DFT results

revPBE predicts that a 2D sheet of WS2 (tungsten disulfide) (bilayer, parallel stacking, S over S) has a theoretical smallest direct gap of 1.913 eV.

HSE06@PBE predicts that a sheet of SnSb2Te4 has a theoretical smallest direct gap of 0.941 eV.

r2SCAN+rVV10 gives a 2D sheet of InGaSeTe a theoretical smallest direct gap of 2.189 eV.

rSCAN predicts that a sheet of Bi2Te2Se (two layers, parallel, Te over Bi) has a theoretical smallest direct gap of 0.880 eV.

HSEsol gives a 2D sheet of PtSe2 (platinum diselenide) (bilayer, 180° twist, Se on top of Se) a theoretical smallest direct gap of 1.592 eV.

HSE06 hybrid DFT gives a 2D sheet of BP (boron phosphide) (untwisted bilayer, B facing a hollow of the other layer) a theoretical smallest direct gap of 1.135 eV.

HSE06@PBE predicts that a 2D sheet of Bi2S3 (bismuth(III) sulfide) (untwisted bilayer, S over a subsurface S site of the other layer) has a theoretical smallest direct gap of 1.269 eV.

non-SCC DFTB+LJ (tight binding) predicts that a 2D sheet of BN (boron nitride) has a theoretical smallest direct gap of 3.939 eV.